Simulation summary

Task: estimate the DFT (LDA) result for the (010) surface of Li4AlTaO6 (space group Amm2) (5.2 Å film).
Answer: ionization energy 5.48 eV

Task: estimate the DFT (PBE) result for Si substituting for C in ScTaC2 (space group R-3m) (1 in 14).
Answer: substitution energy E_sub 2.72 eV